First-principles data

triclinic AlGaYNdO6 (P-1, no. 2), (1-12) facet by r²SCAN (remark: 4f levels left out) → ionization energy 6.63 eV
tetragonal Ca2As2O7 (P4_12_12, no. 92), (101) facet by r²SCAN → ionization energy 6.95 eV
monoclinic ZnCd6Sb2Te4 (P2_1/c, no. 14), (001) facet by r2SCAN+rVV10 → ionization energy 4.75 eV
monoclinic SrBa2As2 (P2_1/c, no. 14), (001) facet by r2SCAN+rVV10 → ionization energy 2.24 eV
orthorhombic GaZn2LiO4 (Pmn2_1, no. 31), (110) facet by r²SCAN → ionization energy 6.28 eV
Mg3Zn7F20 (P2/m), (105) surface by r²SCAN → ionization energy 8.52 eV
orthorhombic InCuBaS3 (Pna2_1, no. 33), (110) facet by r2SCAN+rVV10 → ionization energy 4.15 eV
orthorhombic CoRb3Se3 (Cmce, no. 64), (100) facet by r2SCAN+rVV10 → ionization energy 3.60 eV